Simulation summary

compound; space group; case; theory; remark; result
ZnGa2Te4 (zinc gallium telluride); P-42m; conduction-band electrons; r2SCAN+SOC; The undoped crystal's own electrons and holes change the coefficient by 10 μV/K or more up to 10¹⁸ per cm³ at 900 K, and the second set's often at heavier doping and lower temperature too. Those values hang on the gap, and on giving electrons and holes the same relaxation time. r2SCAN usually makes a gap too narrow. HSE06 gives these bands a gap of 1.08 eV; "absolute Seebeck coefficient S(T = 300 K) at doping level N = 1e+18 cm⁻³ -390 μV/K; absolute Seebeck coefficient S(T = 300 K) at doping level N = 1e+19 cm⁻³ -210 μV/K; absolute Seebeck coefficient S(T = 300 K) at doping level N = 1e+20 cm⁻³ -84 μV/K"
CuSe2Cl; P21/c; free holes; r2SCAN+SOC; The undoped crystal's own electrons and holes change the coefficient by 10 μV/K or more up to 10¹⁸ per cm³ at 600 K and up to 10¹⁹ at 900 K, and the second set's often at heavier doping and lower temperature too. Those values, of which some even have their sign reversed, hang on the gap, and on giving electrons and holes the same relaxation time. r2SCAN usually makes a gap too narrow. HSE06 gives these bands a gap of 1.52 eV; "absolute Seebeck coefficient S(T = 300 K) at doping level N = 1e+18 cm⁻³ 631 μV/K; absolute Seebeck coefficient S(T = 300 K) at doping level N = 1e+19 cm⁻³ 433 μV/K; absolute Seebeck coefficient S(T = 300 K) at doping level N = 1e+20 cm⁻³ 238 μV/K; absolute Seebeck coefficient S(T = 300 K) at doping level N = 1e+21 cm⁻³ 87 μV/K"
B2 ruthenium monosilicide; -; free holes; HSE06+SOC; -; "absolute Seebeck coefficient S(T = 300 K) at doping level N = 1e+18 cm⁻³ -9 μV/K; absolute Seebeck coefficient S(T = 300 K) at doping level N = 1e+19 cm⁻³ -9 μV/K; absolute Seebeck coefficient S(T = 300 K) at doping level N = 1e+20 cm⁻³ -9 μV/K; absolute Seebeck coefficient S(T = 300 K) at doping level N = 1e+21 cm⁻³ -8 μV/K"
Y2O2(CN2) (yttrium oxycyanamide); P63/mmc; conduction-band electrons; r2SCAN+SOC; -; "absolute Seebeck coefficient S(T = 300 K) at doping level N = 1e+18 cm⁻³ -474 μV/K; absolute Seebeck coefficient S(T = 300 K) at doping level N = 1e+19 cm⁻³ -280 μV/K; absolute Seebeck coefficient S(T = 300 K) at doping level N = 1e+20 cm⁻³ -113 μV/K; absolute Seebeck coefficient S(T = 300 K) at doping level N = 1e+21 cm⁻³ -55 μV/K"